## gaseous TeCl⁻, singlet, anion of: tellurium monochloride
ωB97X-D3(BJ) results
zero point energy (ZPE): 0.020 eV
vibrational frequency (harmonic): 326 cm⁻¹

## aqueous silicon oxynitride etch step in which water breaks the Si-N bond of the model cluster Si(OSiH3)(NH2)2-NHSiH3 with the help of H3PO4, 3 further explicit waters, etchant at 1 mol/L, associative path
ωB97M-V/SMD//B3LYP-D4 results
remark: this method missed its lab check; the change with temperature is unreliable; probably overstates the barrier, as another protonated group would leave first; ωB97M-V's Si-N barriers are far below those from measured etch rates
Gibbs free energy of activation ΔG‡ at 80 °C for the greatest climb from the reactants or any previously reached minimum (whether or not on the path): 93.5 kJ mol⁻¹
common logarithm of the transition-state theory (TST) rate per bond per second in 1 molar etchant at 80 °C: -1.0
Gibbs free energy of activation ΔG‡ at 160 °C for the greatest climb from the reactants or any previously reached minimum (whether or not on the path): 92.6 kJ mol⁻¹
common logarithm of the transition-state theory (TST) rate per bond per second in 1 molar etchant at 160 °C: 1.8

## amorphous 4:2:3 indium-gallium-zinc oxide, O atom (bonded to 4 In; 3.99 Å from the defect) at an O vacancy holding one H (charge +1; as H on metal; the missing O was bonded to 3 In and 1 Zn; nearest metals In at 2.1 Å, In at 2.3 Å, Zn at 2.3 Å, In at 2.4 Å and Zn at 3.2 Å)
HSE06 on r2SCAN geometries results
remark: such values missed their lab check; a learned potential made the glass
¹⁷O QCC (C_Q): -3.49 MHz

## aqueous [PO3(OH)]²⁻ ion, tetrahedral, singlet
ωB97M-V/SMD//B3LYP-D4 with no outer waters results
highest occupied molecular orbital (HOMO) energy: -8.875 eV
LUMO energy level (E_LUMO, potentially a diffuse state): 1.120 eV
gas-to-solution transfer energy (continuum solvent model): -1017.5 kJ mol⁻¹
dipole moment about the center of mass: 5.06 D

## gaseous MgBr2⁺, doublet, cation of: magnesium dibromide
ωB97X-D3(BJ) results
zero point energy (ZPE): 0.053 eV

## cubic diamond (C), C vacancy, charge +2, no free-carrier scattering, 1e20 defects/cm³
r2SCAN + T-matrix and Boltzmann transport results
remark: this method missed its lab check on dopants that give free carriers; a lower structure may have been missed; this charge state may not be the stable one
phononic thermal conductivity kph at 200 K: 1300 W/(m K)
phononic thermal conductivity kph at 400 K: 483 W/(m K)
phononic thermal conductivity kph at 600 K: 386 W/(m K)

## Σ29 (520)[001] symmetric tilt grain boundary in diamond-cubic Si
HSE results
remark: not checked against measurements
work of separation of the interface: 2.71 J/m2

## interfacial S in the Cu(111)/N-TiN(111) coincidence interface (N-terminated TiN), one solute atom per 0.66 nm², matched at 4:3 surface cells, rotated by 30°, TiN strained by -2.4% and -2.4%
RPBE results
remark: the same calculation in r2SCAN missed its lab check; an idealized interface, with no sites tried inside the TiN
solute-induced change in the work of separation per solute atom in the Rice-Wang model, solute on the Cu side after fracture (negative = embrittling): -1.87 eV

## the gas-phase dissociation NbO(OMe)3⁻ → Nb(OMe)3 + O⁻
ωB97M-V//ωB97X-D3(BJ) results
remark: not checked against measurements
ΔE_diss(0 K): 6.11 eV

## hydroxylated (-111) surface of monoclinic HfO2 with 2.3 terminal and 2.3 bridging OH groups per nm², surface O atom (bonded to 3 Hf, and to Si of the adsorbate; 1.3 Å below the adsorbate-free surface's top heavy atom) beside the adsorbed product of the step O-H* + Si(nPr)(OMe)3 → O-Si(nPr)(OMe)2* + MeOH, coverage 0.76 per nm²
r2SCAN on r2SCAN+rVV10 geometries results
remark: the product may have lower forms
Bader charge on O in the ground state: -1.44 e
final-state partial charge on O from Bader analysis, including the charge of the core hole: -0.87 e

## rutile TiO2 STGB with boundary plane (111) and tilt axis [1-10]
r²SCAN results
remark: not checked against measurements; may depend on the cell's size
grain boundary formation energy: 0.684 J/m2
V_exc/A: 0.03 Å

## polar o-phase of ZrO2 (Pca2₁), (001) film at -1% biaxial strain, single domain, axis 1 the long one and 3 along the polarization as counted from fluorite
GGA-PBEsol results
remark: not checked against measurements
piezoelectric tensor element e33: -1.24 C/m²
piezoelectric tensor element e31: -1.14 C/m²
piezoelectric tensor element e32: -1.80 C/m²
piezoelectric tensor element e15: -0.15 C/m²
piezoelectric tensor element e24: 0.84 C/m²

## low-cristobalite SiO2(101) (single-silanol coverage: 4.9 nm⁻²), band of the Si-O stretch of OH bonded to In and Si (mixed with the motion of the slab's own bonds; one mode per cell) at the reacting site after the step O-H* + InMe3 → O-InMe2* + CH4, 1.6 nm² cell
rev-vdW-DF2 results
remark: not checked against measurements; the product may have lower forms
per-cell infrared absorption intensity for light polarized normal to the surface: 56 km/mol

## dissociative attachment of a free electron to BCl2Br (gas phase, products BClBr⁻ and Cl)
r2SCAN-D4//ωB97X-D3(BJ) results
remark: not checked against measurements
thermochemical onset at 0 K: 3.66 eV

## gas-phase dissociative electron attachment e⁻ + CuCp(C2Me2) → Cu(C2Me2)⁻ (as loosely held pieces) + Cp, C2Me2: 2-butyne
PBE0-D3(BJ)//ωB97X-D3(BJ) results
remark: not checked against measurements
thermochemical onset at 0 K: 2.64 eV

## cuprite (Cu2O), interstitial Co atom (Co_i), with the pure elements as reservoirs
HSE results
remark: a lower state may be missing; a hybrid suits this metal reservoir poorly; not checked against measurements
energy of defect formation with the Fermi level at the gap centre: 2.22 eV
q minimizing the formation energy E_f(q) at EF = Eg/2 above the VBM: 1 e
formation energy (charge +1, Fermi level at VBM): 1.20 eV
formation energy (charge 0, Fermi level at VBM): 3.05 eV

## cubic W in Im-3m, S substitutional (SW)
GGA-PBEsol results
remark: not checked against measurements
relative formation energy of S (most stable site = 0): 0.00 eV

## the gas-phase dissociative ionization e⁻ + MoCl5(NMe3) → MoCl4(NMe3) + Cl⁺ + 2 e⁻
PBE0-D3(BJ)//ωB97X-D3(BJ) results
remark: not checked against measurements
thermochemical onset at 0 K: 14.55 eV

## dissociation of adsorbed CH3C(O)NCH into adsorbed CH3C(O)NC and H on Ru(10-15)
harmonic transition-state theory on r2SCAN+rVV10//rev-vdW-DF2 results
remark: the same calculation in rev-vdW-DF2 missed its lab check on barriers
log10(kf/s⁻¹) at 200 °C: 10.6
log10(kf/s⁻¹) at 300 °C: 11.1
log10(kf/s⁻¹) at 400 °C: 11.5
log10(k_rev/s⁻¹) at 300 °C, per site at unit coverages: 4.8

## isolated neutral Zr–Pd atom pair, lowest electronic state found, spin-unrestricted
scalar-relativistic r2SCAN results
spin-squared expectation value ⟨S²⟩ at 2.2 Å: 2.01

## orthorhombic HfAl in Cmcm, antisite mixing between the sublattices, long-range order parameter 0.00, where 1 is ordered and 0 random
r2SCAN on PBEsol geometries results
remark: the lattice partly rebuilt itself on relaxing; a cell changed shape, which a film might not allow
Fermi-level DOS per atom: 0.60 states/(eV atom)
energy per atom relative to the perfect crystal: 0.224 eV/atom

## Gd-substituted wurtzite AlN (8.33% cation-site substitution), (0001) film at 0% biaxial strain, one quasi-random Al44Gd4N48 cell
GGA-PBEsol results
remark: the same calculation in r2SCAN+rVV10 missed its lab check
k_t²: 8.9 %

## cubic Ag in Fm-3m, selenium on a silver site at a coherent twin boundary (CTB) on (111), relative to its site in the bulk
PBEsol on rescaled r2SCAN geometries (VASP) results
remark: not checked against measurements
E_seg (hexagonal stacking, 0.0 Å from the fault midplane): -0.044 eV
site energy ΔE in a cubic (ABC) stacking environment, 2.4 Å from the central plane of the planar defect: -0.042 eV

## EtSH adsorbed on bare α-Al2O3(0001), coverage 0.73 per nm², intact
ωB97M-V//r2SCAN+rVV10 results
remark: not checked against measurements
adsorption energy (negative if bound): -1.39 eV

## Cr-substituted polar orthorhombic Hf0.5Zr0.5O2 with Cr on 6.25% of cation sites and 1.56% of the O sites vacant to compensate it, stress-free, one quasi-random Hf15Zr15Cr2O63 cell
DFT-LDA results
remark: not checked against measurements
unit-cell parameter a: 5.185 Å
cell parameter b: 4.986 Å
cell parameter c: 4.998 Å

## gas-phase ion-pair formation e⁻ + HfH(NMe2) → HfH⁺ + NMe2⁻ + e⁻
PBE0-D3(BJ)//ωB97X-D3(BJ) results
remark: not checked against measurements; the spin-orbit correction may lower a closed shell slightly too much
thermochemical onset at 0 K: 10.42 eV

## wurtzite GaN in P63mc, vacancy–Sn complex (VN–SnGa), net spin 0 μB at charge +2 and 1 μB at charge +1
HSE results
remark: from an extrapolated curve; such values missed their lab check
lattice relaxation energy in charge state +1, starting from the relaxed structure of charge state +2: 0.66 eV
Huang–Rhys factor in charge state +1, starting from the geometry of charge state +2: 24

## aqueous [In(C3H2O4)2(H2O)2]⁻, octahedral, singlet, ligand bound by 4 carboxyl O; ligand, in any protonation state: malonate
B3LYP-D4/C-PCM with no outer waters results
remark: a structure keeps a stray imaginary mode
shortest In–O(carboxyl) bond length: 2.139 Å
greatest interatomic distance between indium and a carboxyl oxygen bonded to it: 2.154 Å
length of the In–O(aqua) bond: 2.266 Å

## B1-phase Al0.75Sc0.25N with In occupying 4.17% of cation sites, stress-free, one quasi-random Al34Sc12In2N48 cell
r2SCAN+rVV10 results
crystal volume per cation-sublattice site: 18.52 Å3

## 3C-SiC in F-43m, Na on C's site
r2SCAN with HSE06 band edges results
remark: an unsure finite-size correction
ZPL of the conduction-band-to-defect transition (initial charge state +3): 1.16 eV
lattice relaxation energy for electron capture by the +3 charge state: 0.59 eV
mean energy of the phonons coupled to electron capture by a center of charge +3: 35 meV
lower-bound Huang-Rhys factor for capture of an electron by the defect with charge +3: 17.0
classical barrier for nonradiative electron capture in the +3 charge state: 0.14 eV
FWHM at room temperature of the luminescence from electron capture by a centre of charge +3: 0.44 eV

## low-density amorphous InGaZnO4 (5.53 g/cm³), O atom (bonded to 1 In and 3 Zn; to 1 In, 1 Ga and 2 Zn without the defect; 3.99 Å from the defect) at interstitial H (charge -1; as a hydroxyl; nearest metals Ga at 2.4 Å, Zn at 2.5 Å, Ga at 2.7 Å, In at 2.9 Å and Zn at 3.0 Å)
LAK on r2SCAN geometries results
remark: such values missed their lab check; a learned potential made the glass; metals trap two of the electrons, and in HSE06 such forms are almost never as stable as charge +1; includes a lasting rearrangement of the glass
¹⁷O QCC (C_Q): 3.44 MHz

## otherwise H-covered Si(001)-2×1, with one Ge atom just under the site, reaction Ge2H6(g) → GeH3* + GeH3* (dissociative adsorption) at the two atoms of one dimer (bare Si and bare Si), 2.36 nm² cell
RPBE//r2SCAN+rVV10 results
remark: not checked against measurements
pre-reaction adsorption energy, negative when bound: 0.21 eV
reaction energy from separated reactants to product: -1.85 eV